Formula & Space group & Case & Functional & Remark & Result \\
\hline
O7 Sc1 V1 W1 & P2$_{1}$/c & - & r²SCAN & - & mass per unit volume 5.11 g/cc; energy above the lowest-energy combination of other phases 30 meV per atom; E$_{coh}$ 6.43 eV atom⁻¹ \\
Al2 Co3 Fe3 Ta3 Zn1 & Imm2 & - & r²SCAN & - & magnetic moment per atom 0.00 μB per atom \\
MgBe2N2 & P-3m1 & - & r²SCAN & - & bulk elastic modulus 198 GPa \\
Mg2 S4 Ti1 & Cmmm & - & r²SCAN & - & G 39 GPa; modulus of elasticity 97 GPa \\
Ni8 Sc5 Y3 & Pm-3m & - & r²SCAN & - & bulk elastic modulus 104 GPa \\
YCoIn2 & Pmma & - & r²SCAN & - & frequency of the lowest Γ-point optical mode -503 cm-1; frequency of the highest optical mode at q = 0 neglecting LO–TO splitting 294 cm-1 \\
Zr2(CN2)N2 & P-3m1 & - & r²SCAN & - & magnetic moment per atom 0.00 μB per atom \\
Mn2 Na4 O10 Rh1 Sc3 & P-3m1 & - & r²SCAN & the magnetic order is undecided & magnetic moment per atom 0.35 μB per atom \\
B2 Be1 O4 & Pc & - & r²SCAN & - & mean atomic volume 7.0 Å³/atom \\
As3 Cr2 Y1 & R-3c & - & r2SCAN+rVV10 & the magnetic order is undecided & magnetic moment per atom 1.02 μB per atom \\
CaPtP2F2 & P21/c & no spin & r²SCAN & - & mean atomic volume 15.4 Å³/atom \\
Fe1 Zr2 & I4/mmm & - & r²SCAN & - & heat of formation 0.01 eV atom⁻¹ \\
Ba1 Se4 Sn1 Zn1 & Pnnm & - & r²SCAN & - & mean atomic volume 30.7 Å³/atom \\
Y6CrGe & P21/m & - & r²SCAN & - & magnetic moment per atom 0.23 μB per atom \\
Ba1 Ta3 Zn5 & P2/c & - & r²SCAN & - & heat of formation -0.10 eV atom⁻¹ \\
Mo1 Se4 & P1 & - & r2SCAN+rVV10 & - & mass per unit volume 5.71 g/cc; energy above the lowest-energy combination of other phases 44 meV per atom; E$_{coh}$ 3.77 eV atom⁻¹ \\